{"compound": "CsRbLi4Br6", "space_group": "C2/m", "system": "on the lattice of CsRbLi4Cl6", "method": "DD-RSH-CAM", "calculated band gap [eV]": 7.46}
{"compound": "orthorhombic ReTi2V9", "space_group": "Cmmm, #65", "method": "PET-OMat-S (machine-learned potential)", "lowest optical phonon at the zone centre (negative if imaginary) [cm⁻¹]": 122.9}
{"compound": "tetragonal Sn4PdPt", "space_group": "P4/mmm, #123", "method": "HISS", "density of states within about 0.2 eV of the Fermi level [states/eV per atom]": 0.277}
{"compound": "cubic TaLi3Se4", "space_group": "P-43m, #215", "method": "HSE06", "remark": "doubtful", "electron effective mass [m_e]": 1.55}